Simulation summary

When Ca5Ge3 (space group I4/mcm) is calculated with DFT-r2SCAN, the transmittance of daylight through a film 10 nm thick is 22 %, the plasmonic quality −ε1/ε2 at 250 nm is 0.12, the reflectance at 250 nm is 36 % and the contrast of the reflectance between polarisations at 250 nm is 0 points.

When trigonal BiSb2Te3 (space group P-3m1, #164) is calculated with r²SCAN+rVV10, the transmittance of daylight through a film 10 nm thick is 7 %, the plasmonic quality −ε1/ε2 at 1550 nm is 0.00, the reflectance at 1550 nm is 57 % and the contrast of the reflectance between polarisations at 1550 nm is 2 points.

When monoclinic Si2TeSe (space group Pm, #6) is calculated with r²SCAN+rVV10, the transmittance of daylight through a film 10 nm thick is 14 %, the plasmonic quality −ε1/ε2 at 633 nm is 0.00, the reflectance at 633 nm is 55 %, the contrast of the reflectance between polarisations at 633 nm is 8 points, the mean ε2 of the transitions between bands from 800 to 2500 nm is 11.4 and the mean absorption of a small sphere in water from 700 to 1350 nm is 2.2 μm² per μm³.

We ran DFT-r2SCAN on monoclinic Ti3Ni4P4 (space group Pm, #6) and found that its transmittance of daylight through a film 10 nm thick is 22 %, its plasmonic quality −ε1/ε2 at 633 nm is 0.00, its reflectance at 633 nm is 52 % and its contrast of the reflectance between polarisations at 633 nm is 10 points.

When stannite copper cadmium tin selenide is calculated with r²SCAN+rVV10, the transmittance of daylight through a film 10 nm thick is 62 %, the plasmonic quality −ε1/ε2 at 633 nm is 0.00, the reflectance at 633 nm is 25 %, the contrast of the reflectance between polarisations at 633 nm is 4 points and the redness a* less yellowness b* is 1.4.

When V2AlB6 (space group P6/mmm) is calculated with DFT-r2SCAN, the transmittance of daylight through a film 10 nm thick is 19 %, the reflectance at 800 nm is 57 % and the contrast of the reflectance between polarisations at 800 nm is 4 points.

When monoclinic Cu2HgSnTeSe3 (space group Cm, #8) is calculated with r²SCAN+rVV10, the transmittance of daylight through a film 10 nm thick is 50 %, the plasmonic quality −ε1/ε2 at 633 nm is 0.00, the reflectance at 633 nm is 30 %, the contrast of the reflectance between polarisations at 633 nm is 2 points and the redness a* less yellowness b* is -2.5.

We ran r²SCAN+rVV10 on CuSn2Sb3 (space group Cc) and found that its transmittance of daylight through a film 10 nm thick is 27 %, its plasmonic quality −ε1/ε2 at 1064 nm is 0.00, its reflectance at 1064 nm is 51 % and its contrast of the reflectance between polarisations at 1064 nm is 2 points.

We ran r²SCAN+rVV10 on rhombohedral GaSn2Bi (space group R3m, #160) and found that its transmittance of daylight through a film 10 nm thick is 32 %, its plasmonic quality −ε1/ε2 at 633 nm is 0.00, its reflectance at 633 nm is 41 % and its contrast of the reflectance between polarisations at 633 nm is 1 points.